Relaxed structures from a DFT study of C on N's site next to Ge on Si's site in Si3N4 (P63/m)

They can include metastable forms and reference structures, such as a clean host or a free molecule. Learned potentials proposed many of the starting structures, and made any amorphous part.

A periodic cell (CGeN95Si71, charge -1), relaxed in DD-r2SCAN (24.8% exact exchange):
168
Lattice="0 -13.1054 0 11.3496 -6.5527 0 -3.7832 6.5527 11.5686" pbc="T T T"
N 8.582 -15.282 0.721
Si 5.375 -14.617 0.727
Si 9.972 -14.256 0.724
N 5.201 -12.901 0.734
N 1.363 -11.16 0.721
N 8.933 -11.145 0.722
Si -0.21 -10.448 0.726
Si 7.36 -10.443 0.728
N -0.006 -8.739 0.718
N 4.796 -8.723 0.721
N 7.564 -8.736 0.727
Si 1.584 -8.067 0.723
Si 9.147 -8.065 0.723
Si 6.186 -7.704 0.725
N 1.422 -6.35 0.673
N 8.952 -6.352 0.715
N 5.148 -4.588 0.716
Si 3.571 -3.876 0.713
N 1.011 -2.15 0.719
N 3.792 -2.171 0.704
Si 2.412 -1.146 0.72
N 2.394 -8.619 2.136
Si 1.379 -5.411 2.141
N -0.009 -4.35 2.128
N 2.759 -4.333 2.143
N 10.333 -17.526 2.159
Si 7.784 -15.764 2.176
N 6.204 -15.066 2.172
N 2.389 -13.314 2.165
N 9.918 -13.315 2.162
Si 5.168 -11.963 2.178
Si 2.203 -11.599 2.167
Si 9.774 -11.596 2.17
N 3.793 -10.943 2.174
N 6.551 -10.934 2.171
Si 3.985 -9.234 2.162
N 9.976 -8.499 2.171
N 6.154 -6.757 2.168
Si 8.925 -5.408 2.16
Si 5.974 -5.037 2.166
N 7.56 -4.366 2.162
Si 0.205 -2.658 2.166
C 1.382 -6.416 3.543
N 8.591 -15.269 3.617
Si 5.372 -14.619 3.618
Si 10.021 -14.257 3.614
N 5.207 -12.903 3.622
N 1.363 -11.18 3.615
N 8.923 -11.147 3.611
Si -0.221 -10.491 3.614
Si 7.355 -10.44 3.616
N -0.018 -8.81 3.616
N 4.782 -8.724 3.615
N 7.554 -8.732 3.616
Si 1.577 -8.124 3.603
Si 9.136 -8.055 3.611
Si 6.172 -7.702 3.615
N 8.938 -6.344 3.607
N 5.147 -4.587 3.609
Si 3.565 -3.882 3.606
N 3.791 -2.171 3.604
N 1.003 -2.149 3.616
Si 2.41 -1.151 3.614
Ge 1.363 -5.442 5.046
Si 5.167 -11.959 5.063
Si 2.203 -11.601 5.061
N 3.79 -10.938 5.062
N 6.55 -10.932 5.063
Si 3.981 -9.228 5.066
N 2.392 -8.596 5.085
N -1.414 -6.757 5.068
N 6.148 -6.755 5.062
Si 8.92 -5.411 5.059
Si -1.605 -5.037 5.065
Si 5.969 -5.034 5.06
N 7.557 -4.366 5.059
N -0.075 -4.304 5.106
N 2.803 -4.299 5.079
Si 7.782 -2.658 5.057
Si 0.191 -2.634 5.066
N 6.202 -1.96 5.065
N -1.382 -1.919 5.058
N 2.392 -0.21 5.064
N -1.018 2.125 5.064
N 8.58 -15.276 6.509
N 5.204 -12.896 6.511
N 1.364 -11.162 6.507
N 8.911 -11.155 6.519
Si -0.214 -10.459 6.499
Si 7.348 -10.441 6.513
N -0.011 -8.754 6.508
N 4.791 -8.723 6.511
N 7.556 -8.734 6.509
Si 1.581 -8.096 6.52
Si 9.138 -8.059 6.507
Si -1.373 -7.704 6.506
Si 6.18 -7.7 6.507
N 8.941 -6.347 6.508
N 5.157 -4.583 6.517
Si 3.583 -3.867 6.519
N 3.797 -2.161 6.536
N 1.008 -2.144 6.512
Si 5.378 -1.505 6.513
Si 2.413 -1.145 6.512
N 1.416 -6.395 6.61
Si 0.208 -2.664 7.95
N -1.373 -1.965 7.946
Si -2.413 1.15 7.947
N -1.015 2.159 7.948
Si 5.159 -11.957 7.955
N 3.784 -10.929 7.952
N 6.545 -10.932 7.961
Si 3.991 -9.222 7.958
N 2.41 -8.548 7.973
N -1.408 -6.759 7.954
N 6.156 -6.757 7.955
Si 1.385 -5.408 7.986
Si -1.584 -5.042 7.953
Si 5.983 -5.039 7.957
N 0.003 -4.372 7.97
N 2.77 -4.371 7.966
N 7.566 -4.367 7.956
Si 7.779 -2.661 7.955
N 6.205 -1.957 7.96
N 2.386 -0.203 7.96
Si 2.198 1.51 7.953
Si 7.357 -10.443 9.403
N 0.002 -8.734 9.393
N 4.798 -8.724 9.402
N 7.565 -8.735 9.397
Si 1.588 -8.067 9.408
Si -1.372 -7.701 9.397
Si 6.189 -7.702 9.401
N 1.415 -6.349 9.431
N -2.417 -4.593 9.4
N 5.153 -4.589 9.404
Si 3.575 -3.888 9.408
N 1.011 -2.164 9.399
N 3.785 -2.18 9.412
Si -2.2 -1.513 9.394
Si 5.369 -1.512 9.403
Si 2.407 -1.15 9.402
N -2.38 0.203 9.382
N 5.188 0.203 9.399
N 1.366 1.958 9.397
Si -0.209 2.665 9.39
N -2.767 4.388 9.4
Si 5.156 -11.957 10.843
N 3.781 -10.926 10.839
N 6.552 -10.943 10.846
Si 3.994 -9.219 10.848
N -1.397 -6.756 10.841
N 6.158 -6.758 10.844
Si -1.584 -5.042 10.846
Si 5.986 -5.04 10.849
N 7.57 -4.369 10.831
Si 0.205 -2.662 10.844
Si 7.779 -2.662 10.847
N -1.373 -1.971 10.834
N 6.199 -1.961 10.848
N 2.376 -0.206 10.848
Si -2.4 1.149 10.825
Si 2.195 1.511 10.844
N -1.014 2.18 10.83
N 2.419 -8.519 10.852
Si 1.379 -5.401 10.864
N 0.001 -4.371 10.854
N 2.77 -4.38 10.853

A periodic cell (CGeN95Si71, net moment 1 μB), relaxed in r2SCAN:
168
Lattice="0 -13.173 0 11.4081 -6.5865 0 -3.8027 6.5865 11.6245" pbc="T T T"
N 8.623 -15.34 0.725
Si 5.393 -14.695 0.725
Si 10.032 -14.334 0.72
N 5.194 -12.975 0.719
N 1.369 -11.21 0.721
N 8.99 -11.202 0.736
Si -0.209 -10.498 0.717
Si 7.398 -10.51 0.743
N -0.001 -8.786 0.701
N 4.817 -8.773 0.726
Si 1.585 -8.108 0.714
Si 9.209 -8.095 0.739
Si 6.209 -7.732 0.712
N 1.415 -6.383 0.722
N 9.014 -6.372 0.728
N 5.184 -4.57 0.708
Si 3.589 -3.903 0.721
N 1.041 -2.195 0.716
N 3.802 -2.191 0.729
Si 2.424 -1.154 0.723
N 7.605 -8.778 0.791
N 6.156 -6.723 2.097
N 10.391 -17.566 2.171
Si 7.82 -15.826 2.182
N 6.231 -15.133 2.181
N 2.382 -13.387 2.179
N 10.028 -13.395 2.171
Si 5.163 -12.035 2.175
Si 2.198 -11.665 2.176
Si 9.838 -11.677 2.177
N 6.589 -11.057 2.174
N 3.787 -10.993 2.167
Si 3.981 -9.277 2.169
N 2.402 -8.572 2.165
N 10.098 -8.519 2.166
Si 1.396 -5.441 2.179
Si 8.989 -5.408 2.175
Si 6.013 -5.017 2.163
N 0.014 -4.4 2.178
N 2.795 -4.417 2.178
N 7.612 -4.366 2.18
Si 0.242 -2.688 2.172
N 8.624 -15.326 3.635
Si 5.392 -14.694 3.635
Si 10.038 -14.328 3.635
N 5.186 -12.976 3.634
N 9 -11.299 3.634
N 1.366 -11.214 3.631
Si 7.414 -10.616 3.634
Si -0.211 -10.497 3.631
N 0.003 -8.785 3.632
N 4.719 -8.786 3.632
C 7.68 -8.834 3.633
Si 1.593 -8.114 3.632
Si 9.302 -8.055 3.632
Ge 6.196 -7.711 3.633
N 1.426 -6.388 3.633
N 9.051 -6.339 3.632
N 5.189 -4.592 3.634
Si 3.595 -3.912 3.634
N 1.044 -2.202 3.632
N 3.805 -2.198 3.635
Si 2.426 -1.16 3.632
Si 5.164 -12.036 5.092
Si 2.198 -11.665 5.086
N 6.589 -11.057 5.093
N 3.788 -10.994 5.099
Si 3.982 -9.277 5.096
N 2.402 -8.572 5.099
N -1.38 -6.808 5.099
Si 1.396 -5.441 5.088
Si 8.989 -5.408 5.089
Si -1.57 -5.091 5.092
Si 6.013 -5.017 5.105
N 0.014 -4.4 5.088
N 2.795 -4.416 5.091
N 7.612 -4.366 5.088
Si 0.242 -2.689 5.091
Si 7.82 -2.653 5.088
N 6.231 -1.961 5.09
N -1.31 -1.933 5.098
N 2.383 -0.214 5.084
N -1.017 2.194 5.09
N 6.155 -6.723 5.168
N 8.621 -15.338 6.545
N 5.194 -12.976 6.548
N 1.369 -11.211 6.54
N 8.99 -11.202 6.533
Si -0.209 -10.497 6.544
Si 7.398 -10.51 6.524
N 4.819 -8.774 6.539
N 7.605 -8.779 6.473
Si 1.585 -8.108 6.549
Si 9.209 -8.095 6.524
N 1.417 -6.383 6.545
N 9.012 -6.372 6.535
Si 3.589 -3.903 6.549
N 1.041 -2.195 6.548
N 3.801 -2.191 6.544
Si 5.393 -1.522 6.546
Si 2.423 -1.155 6.54
N -0.001 -8.785 6.559
Si -1.376 -7.747 6.55
Si 6.209 -7.732 6.553
N 5.184 -4.57 6.56
Si 5.183 -12.018 7.992
N 3.802 -10.979 7.997
N 6.589 -10.996 7.982
Si 4.012 -9.263 7.996
N 2.428 -8.559 7.998
N -1.407 -6.791 7.997
N 6.19 -6.789 8.005
Si 1.383 -5.431 7.996
Si -1.59 -5.067 7.992
Si 6.013 -5.06 8
N 0 -4.393 7.992
N 2.785 -4.409 8.001
N 7.606 -4.389 7.996
Si 0.211 -2.678 7.99
Si 7.814 -2.672 7.995
N -1.376 -1.969 7.982
N 6.23 -1.968 8
N 2.391 -0.206 7.99
Si -2.422 1.158 7.992
Si 2.21 1.519 7.99
N -1.021 2.177 7.994
Si 7.395 -10.498 9.436
N 4.822 -8.764 9.448
N 7.604 -8.781 9.421
Si 1.592 -8.105 9.449
Si -1.382 -7.741 9.448
Si 6.221 -7.741 9.45
N 1.412 -6.379 9.447
N -2.429 -4.615 9.442
N 1.016 -2.178 9.442
Si -2.211 -1.519 9.435
Si 2.416 -1.155 9.439
N -2.394 0.205 9.442
N 5.213 0.208 9.446
N 1.374 1.973 9.44
Si -0.211 2.676 9.444
N -2.786 4.412 9.446
N 0 -8.78 9.451
N 5.178 -4.613 9.455
Si 3.593 -3.912 9.455
N 3.801 -2.194 9.463
Si 5.395 -1.516 9.452
Si 5.184 -12.015 10.896
N 3.803 -10.976 10.898
N 6.585 -10.994 10.889
Si 4.012 -9.26 10.9
N 2.43 -8.554 10.899
N -1.412 -6.791 10.897
N 6.199 -6.791 10.899
Si 1.38 -5.431 10.9
Si -1.593 -5.067 10.895
Si 6.016 -5.067 10.903
N -0.002 -4.392 10.893
N 2.786 -4.408 10.909
N 7.606 -4.392 10.897
Si 0.208 -2.677 10.894
Si 7.817 -2.677 10.898
N -1.378 -1.973 10.888
N 6.229 -1.968 10.906
N 2.387 -0.204 10.884
Si -2.42 1.155 10.896
Si 2.21 1.526 10.892
N -1.019 2.175 10.895
